Q: What does r²SCAN give for tetragonal Zr4Al intermetallic (space group I4/m, no. 87)?
A: The ωp is 3.48 eV, the Fermi-surface rms average of vF is 2.94 ×10⁵ m/s, the ρλ is 13.3 ×10⁻¹⁶ Ω m², the lowest plasma frequency ωp is 3.35 eV, the highest plasma frequency ωp in any direction is 3.72 eV and the figure of merit ρλ along the optimal transport axis is 11.5 ×10⁻¹⁶ Ω m².